{"compound": "monoclinic ZrO2", "space_group": "P21/c", "system": "Mg on Zr's site next to Y on Zr's site, charge 0, spin 1/2, about C1 symmetry, nucleus: O with 1 O at 1.32 Å, 1 Mg at 2.30 Å and 1 Zr at 2.32 Å, with the most spin", "method": "r2SCAN on HSE06 geometries", "spin-up minus spin-down electron count in the atom's Voronoi cell [electrons]": 0.420}
{"compound": "monoclinic HfO2", "space_group": "P21/c", "system": "Ta on Hf's site next to Y on Hf's site, charge -1, spin 1/2, about C1 symmetry, nucleus: Ta with 7 O at 2.00 to 2.24 Å, part of the defect and with the most spin", "method": "PBEsol on HSE06 geometries", "spin-up minus spin-down electron count in the atom's Voronoi cell [electrons]": 0.545}
{"compound": "HfZrO4", "space_group": "Pc, #7", "system": "Au dopant on a Hf site (Au_Hf), polar orthorhombic phase, Hf and Zr in alternate (001) planes, charge 0, spin 1/2, about C1 symmetry, nucleus: Hf with 7 O at 2.05 to 2.25 Å, 4.56 Å from the atom with the most spin", "method": "HSE06", "spin-up minus spin-down electron count in the atom's Voronoi cell [electrons]": 0.000}
{"compound": "4H-SiC", "space_group": "P6_3mc, #186", "system": "complex of interstitial H and a Ti dopant on a Si site (H_i–Ti_Si), 4H polytype, charge 0, spin 1/2, on the quasi-cubic site of Si, about Cs symmetry, nucleus: Si with 4 C at 1.88 to 1.91 Å, 3.39 Å from the atom with the most spin", "method": "PBEsol on HSE06 geometries", "remark": "this charge is never the stable one", "spin-up minus spin-down electron count in the atom's Voronoi cell [electrons]": 0.023}
{"compound": "Si-I", "system": "complex of interstitial Co and Zn at a substitutional site (Co_i–Zn_Si), charge -1, spin 1, about C3v symmetry, nucleus: Co with 1 Zn at 2.40 Å and 9 Si at 2.48 to 2.78 Å, part of the defect and with the most spin", "method": "HSE06", "spin-up minus spin-down electron count in the atom's Voronoi cell [electrons]": 1.788, "s-orbital spin population in the atom's PAW sphere [electrons]": 0.008, "p contribution to the site's PAW-sphere spin magnetisation [electrons]": 0.009, "d-orbital spin population in the atom's PAW sphere [electrons]": 1.780}